Calculated properties

r2SCAN ΔSCF on r2SCAN+rVV10 geometries gives a surface Zr atom (bonded to 6 O, and to O of the adsorbate; 1.3 Å below the adsorbate-free surface's top heavy atom; one of 2 alike) beside reacted acetylacetone (enol) (split into C5H7O2 (on Zr) and H (on O)) on clean monoclinic ZrO₂(1̄11) surface (adsorbed at an areal density of 0.75/nm²) (remark: its lab check passed, but had no case like this; other products may be lower; less sure for a transition metal in a compound) a ΔEB(Zr 3d5/2) relative to the substrate line of 0.09 eV, a ΔBE_initial(Zr 3d5/2) vs. substrate peak of 0.04 eV and a final-state relaxation term in BE(Zr 3d5/2) − BE(substrate Zr 3d5/2) of 0.05 eV.
r2SCAN ΔSCF on r2SCAN+rVV10 geometries predicts that a Zr atom (in C6H17N2OZr; bonded to 2 N and O, and to 2 O of the surface) of the adsorbed product of the step O-Zr(NEtMe)3* + H2O → O-Zr(NEtMe)2(OH)* + HNEtMe (earlier: Zr(NEtMe)4 binds at O-H and loses NEtMe as HNEtMe) on a-InGaZnO₄ functionalized with OH at 6.9 groups/nm² (adsorbed at an areal density of 0.86/nm²) (remark: not checked against measurements; one small patch, and a learned potential made the glass; the surface is metastable, as it has a lower form; the product may have lower forms; less sure for a transition metal in a compound) has a core-level Zr 3d5/2 binding-energy shift (relative to Zr bonded to 4 N in gaseous Zr(NEtMe)4) of 0.63 eV, an initial-state part of the Zr 3d5/2 shift (relative to Zr bonded to 4 N in gaseous Zr(NEtMe)4) of 1.14 eV and a final-state (screening) part of the Zr 3d5/2 shift (relative to Zr bonded to 4 N in gaseous Zr(NEtMe)4) of -0.51 eV.
HSE06 ΔSCF on r2SCAN+rVV10 geometries predicts that a Zr atom (in C7H12NZr; bonded to H, N and 5 C, and to O of the surface) of the adsorbed product of the step O-Zr(C5H5)(NMe2)2* → O-ZrH(C5H5)(NMe2)* + MeN=CH2 (earlier: ZrCp(NMe2)3 binds at O-H and loses NMe2 as HNMe2) on α-cristobalite SiO2(101) with 4.9 single silanols per nm² (coverage 0.61 per nm²) (remark: not checked against measurements; the product may have lower forms; less sure for a transition metal in a compound) has a core-level Zr 3d5/2 binding-energy shift (relative to Zr bonded to 3 N and 5 C in gaseous ZrCp(NMe2)3) of 1.11 eV.
PBEsol ΔSCF on r2SCAN+rVV10 geometries predicts that a Zr atom (bonded to 4 F, and to 3 O of the surface) of intact adsorbed ZrF4 on hydroxylated α-Al2O3(0001), with 15.3 bridging OH per nm² (coverage 0.73 per nm²) (remark: not checked against measurements; less sure for a transition metal in a compound) has a Zr 3d5/2 XPS peak shift in binding energy, referenced to Zr with 4 bonded F neighbours in ZrF₄ vapour of -4.20 eV.
HSE06 ΔSCF on r2SCAN+rVV10 geometries predicts that a Zr atom (in Cl2Zr; bonded to 2 Cl, and to 3 Si of the surface) of reacted ZrCl4 (split into Cl2Zr (on Si) and 2 × Cl (on Si)) on clean (100) surface of silicon with p(2×2) ordering of buckled dimers (adsorbed at an areal density of 0.85/nm²) (remark: not checked against measurements; other products may be lower; less sure, as electrons probably drifted into a level that the hole pulls down; less sure for a transition metal in a compound) has a Zr 3d5/2 XPS peak shift in binding energy, referenced to Zr with 4 bonded Cl neighbours in ZrCl₄ vapour of -3.74 eV.
PBEsol ΔSCF on r2SCAN+rVV10 geometries predicts that a Zr atom (bonded to 4 Cl, and to Co and 2 Si of the surface) of intact adsorbed ZrCl4 on uncovered (111) face of CoSi₂ with a terminal silicon–cobalt–silicon trilayer (adsorbed at an areal density of 0.91/nm²) (remark: not checked against measurements; at best metastable, as a reacted form is lower; less sure for a transition metal in a compound) has a zirconium 3d5/2 core-electron binding energy shift (ΔCEBE) from Zr bonded to 4 Cl in gaseous ZrCl₄, after addition of the work function of the surface without adsorbate of -3.25 eV.